Calculations on ThGeS (space group No. 139) with r2SCAN yield a band centre from the Fermi level (filled shells, Ge 4p) of -2.47 eV, an electrons per atom (filled shells, S 3p) of 4.5 and a band centre from the Fermi level (filled shells, S 3p) of -4.26 eV.

With r2SCAN, we obtain for Cs2AgSrF6 (space group No. 139) a hole mass (in the ab plane) of 9.3 m_e.

With r2SCAN, we obtain for BaSr2In9 (space group No. 166) a volume of 29.3 Å³ per atom.

With r2SCAN, we obtain for La7Rh17P12 (space group No. 12) a mean Bader basin volume (La) of 19.3 Å³, a mean Bader basin volume (Rh) of 16.7 Å³ and a mean Bader basin volume (P) of 15.5 Å³.

Calculations on YIn7 (space group No. 225) with r2SCAN yield a plasma frequency of 6.47 eV, a rms Fermi velocity of 9.38 ×10⁵ m/s and a resistivity times mean free path of 12.0 ×10⁻¹⁶ Ω m².

Calculations on C2H8N8O6 (space group P-1) with r2SCAN+rVV10 shifted to the HSE06 gap yield a refractive index at 589 nm (at 40° from a) of 1.51, a refractive index at 589 nm (at 54° from a) of 2.02 and a refractive index at 589 nm (at 26° from c) of 2.43.

Calculations on Ba5Al2Ge7 (space group C2/m) with r2SCAN yield a states at the Fermi level of 0.32 per eV per atom.

With r2SCAN, we obtain for Sr2Ir4GaGe3 (space group No. 115) a resistivity times mean free path along worst axis of 35.2 ×10⁻¹⁶ Ω m².

With r2SCAN, we obtain for Hf3CuAl3Ge2 (space group P-62m) a states at the Fermi level of 0.14 per eV per atom.

With r2SCAN, we obtain for Sc3CoNi8 (space group No. 160) a mean Bader basin volume (Sc) of 10.3 Å³, a mean Bader basin volume (Co) of 14.0 Å³ and a mean Bader basin volume (Ni) of 13.7 Å³.

Calculations on U2MnCo3Si4 (space group P-4m2) with r2SCAN yield a site moments (Mn) of 2.89 μB.

With r2SCAN, we obtain for Pd7CuAg4 (space group P-3m1) a plasma frequency of 5.86 eV, a rms Fermi velocity of 5.39 ×10⁵ m/s, a resistivity times mean free path of 9.10 ×10⁻¹⁶ Ω m², a lowest plasma frequency of 4.56 eV, a highest plasma frequency of 6.41 eV and a resistivity times mean free path along best axis of 7.11 ×10⁻¹⁶ Ω m².

Calculations on C22H12S (space group No. 4) with r2SCAN+rVV10 yield an energy of formation of 0.03 eV per atom.

Calculations on NaYSi2O6 (space group C2/c) with r2SCAN yield an electron density of states mass of 0.49 m_e, an effective density of conduction states at 300 K of 8.6e+18 per cm³, a distance to the next conduction band of 0.42 eV, a hole mass of 5.5 m_e, a hole density of states mass of 11 m_e and an effective density of valence states at 300 K of 8.9e+20 per cm³.

Calculations on SrLaRh (space group No. 166) with r2SCAN+rVV10 yield an interband ε2 (3 eV) of 10 and an interband ε2 (5 eV) of 4.0.

With r2SCAN, we obtain for TlHSO4 (space group No. 11) a mean Bader basin volume (Tl) of 30.0 Å³, a mean Bader basin volume (H) of 1.1 Å³, a mean Bader basin volume (S) of 3.6 Å³ and a mean Bader basin volume (O) of 16.3 Å³.